DFT results

| Compound | Symmetry | System | Theory | net spin magnetic moment per cell [Bohr magnetons] | Largest on-site spin moment [Bohr magnetons] |
|---|---|---|---|---|---|
| O3-type sodium chromium disulfide | - | P replacing S, doped with 7.14% phosphorus | PBEsol | 20 | 2.864 |
| monoclinic Ge₂N₄Sn | Cc | Al replacing Ge (site 2 of 2), 1/8 substitution | PBE | 1.001 | 0.097 |